Computed values

compound  symmetry  case  method  remark  overall reaction energy per removed atom [eV]
bulk ScF3  Pm-3m  etch reaction ScF3(s) + Htfac(g) → ScF2(tfac)(g) + HF(g) (tfac = trifluoroacetylacetonate)  HSE06-D3(BJ)//r²SCAN+rVV10  only r2SCAN+rVV10 has a lab check's verdict  2.85
elemental Ni in bulk form  Fm-3m  etch reaction Ni(s) + 3 CO(g) → Ni(CO)3(g)  rev-vdW-DF2//r²SCAN+rVV10  not checked against measurements  -1.52